B33 HfNi (Cmcm) was studied in LDA, where its mean atomic volume equals 15 Å³ per atom.
TaTi$_{3}$Ge$_{2}$ (P2/m, monoclinic) was studied in HSE12s+SOC, where its mean atomic volume equals 16 Å³ per atom.
Within r2SCAN, TiCu3Zn4 (P4/mmm) is found to have a mean atomic volume of 13 Å³ per atom.
Within r2SCAN+rVV10+SOC, Ir$_{2}$MoTi$_{3}$ (Cmmm, orthorhombic) is found to have a mean atomic volume of 15 Å³ per atom.
Within PBEsol, Hg$_{3}$BeS$_{4}$ (I-42m, tetragonal) is found to have a mean atomic volume of 22 Å³ per atom.
KLuTe2 (R-3m) was studied in r2SCAN, where its mean atomic volume equals 34 Å³ per atom.
ZnZrF6 (R-3) was studied in PBEsol (remark: doubtful), where its mean atomic volume equals 16 Å³ per atom.
Within r2SCAN, Sn$_{3}$Mn$_{4}$Sr$_{4}$Ge (I4mm, tetragonal) (remark: not the ground state) is found to have a mean atomic volume of 28 Å³ per atom.